{"formula": "a single Au adatom on Ag(111) under 3% of biaxial tension", "xc": "r2SCAN+rVV10", "remark": "this method missed its lab check on metal adatoms", "adsorption energy referenced to the isolated gas-phase atom (negative if bound) [eV]": -3.195}
{"formula": "α-quartz silicon dioxide", "sg": "P3₂21, No. 154", "case": "fluorine–magnesium complex (F_O–Mg_Si), total spin moment of 1 μB in the +2 charge state and 0 μB in the +1 charge state", "xc": "HSE06", "remark": "it has rearranged away from the named sites; from an extrapolated curve; such barriers missed their lab check, and real ones can be far lower", "Eb (Marcus), hole capture, q = +1 [eV]": 0.17}
{"formula": "Ga on Sn's site beside a vacancy of S in free-standing monolayer 1T-SnS2", "xc": "HSE06", "q at EF = E_VBM + Eg/2 [e]": 1, "upper limit of the stable charge-state range [e]": 1, "minimum stable charge state [e]": -1}
{"formula": "periclase (magnesia)", "case": "sodium–sodium complex (Na_Mg–Na_Mg), charge 0, spin 1, about D2h symmetry, nucleus: O with 5 Mg at 2.04 to 2.12 Å and 1 Na at 2.19 Å, 3.15 Å from the atom with the most spin, mean of 4 alike", "xc": "HSE06", "remark": "HSE06, which gave the structure, may spread the hole too far", "¹⁷O principal hyperfine coupling constant (smallest in magnitude) [MHz]": -0.26, "¹⁷O principal hyperfine coupling constant (middle by magnitude) [MHz]": 1.69, "largest-magnitude principal value of the ¹⁷O hyperfine tensor [MHz]": -5.47, "core correction A1c to the ¹⁷O Fermi-contact hyperfine coupling [MHz]": 2.39}
{"formula": "single scandium solute atom on a substitutional site 1.9 Å below the (100) surface of palladium", "xc": "BEEF-vdW on rescaled rev-vdW-DF2 geometries", "remark": "the same calculation in rev-vdW-DF2 missed its lab check on pure metals", "formation energy of substitutional Sc on the Pd site (referenced to the elemental solids) [eV]": -3.90, "impurity segregation energy, E(this site) − E(same site type 3.9 Å deep) [eV]": -0.18}
{"formula": "gas-phase protolysis MgCp2 + CH3OH → Mg(CH3O)Cp + CpH", "xc": "transition-state theory with Eckart tunneling on PW6B95-D3(BJ)//ωB97X-D3(BJ)", "remark": "the same calculation in ωB97M-V missed its lab check on rates", "log10 of the bimolecular rate constant in cm³/(molecule·s) at 100 °C (high-pressure limit)": -16.9, "log10 of the bimolecular rate constant in cm³/(molecule·s) at 200 °C (high-pressure limit)": -16.2, "log10 of the bimolecular rate constant in cm³/(molecule·s) at 300 °C (high-pressure limit)": -15.7, "log10 of the bimolecular rate constant in cm³/(molecule·s) at 400 °C (high-pressure limit)": -15.3}
{"formula": "MnCl2(10-14)", "case": "reaction Mn(SCH3)2* → Mn vacancy + Mn(SCH3)2(g) at a top Mn atom (originally bonded to 5 Cl), 1.58 nm² cell", "xc": "ωB97M-V//r2SCAN+rVV10", "remark": "not checked against measurements", "desorption energy of the volatile etch product [eV]": 3.79}
{"formula": "RhAl-on-RhAl(110) thermal ALD (Al/Rh-terminated starting surface, RhH(PF₃)₄ pulse, then Al(CH₃)₂Cl pulse, then H₂ pulse)", "case": "doses: 10 Pa for 2 s then 100 Pa for 10 s then 100 Pa for 10 s, with 5 s purges", "xc": "a mean-field microkinetic model on optB88-vdW//rev-vdW-DF2 (worse than guessing on published processes)", "remark": "this model missed its lab check; growth from the precursor alone may be false; no growth of RhAl, with solid C favoured; that may be false, as this functional puts deposition too far uphill", "net Al growth per cycle at 300 °C [atoms/nm²]": 0.017, "net Rh growth per cycle at 300 °C [atoms/nm²]": 0.015}